Calculated properties

Q: What does DFT-LDA give for an isolated sheet of Sb2 Se2 Sn1 Te2?
A: The calculated E_g is 0.41 eV.